Calculated properties

| Formula | Case | Method | Remark | Result |
|---|---|---|---|---|
| α-cristobalite SiO2(101) surface with 4.9 single silanol groups/nm² | reaction O-SiH3* + AcOH → O-SiH2(OAc)* + H2 (co-reactant's ligand exchange; following O-H* + SiH3(NiPr2) → O-SiH3* + HNiPr2; the grafted Si is bonded to one O of the surface), computational cell spanning 1.63 nm^2 | transition-state theory on HSE06-D3(BJ)//r²SCAN+rVV10 | r2SCAN+rVV10 missed its lab check on barriers | log10(r/s⁻¹) per free site from the gas at 1 Torr and 100 °C -4.8; log10(r/s⁻¹) per free site from the gas at 1 Torr and 200 °C -3.9; log10(r/s⁻¹) per free site from the gas at 1 Torr and 300 °C -3.3; log10(r/s⁻¹) per free site from the gas at 1 Torr and 400 °C -2.9; log10(k/s⁻¹) from the adsorbed state at 100 °C -3.6; log10(k/s⁻¹) from the adsorbed state at 200 °C -0.4 |
| 2×1-reconstructed Ge(100) with each dimer atom terminated by one H | reaction Ge-H* + SiH2Cl2 → Ge-SiH2Cl* + HCl (ligand exchange on a hydrogen-ended surface), 1.28 nm² simulation cell | transition-state theory on ωB97M-V//r²SCAN+rVV10 | not checked against measurements | log10(rate/s⁻¹) per free site from the gas at 1 Torr, 100 °C -19.3; log10(rate/s⁻¹) per free site from the gas at 1 Torr, 200 °C -14.8; log10(rate/s⁻¹) per free site from the gas at 1 Torr, 300 °C -11.8; log10(rate/s⁻¹) per free site from the gas at 1 Torr, 400 °C -9.7; log10(k/s⁻¹) from the adsorbed state at 100 °C -12.5; log10(k/s⁻¹) from the adsorbed state at 200 °C -7.1 |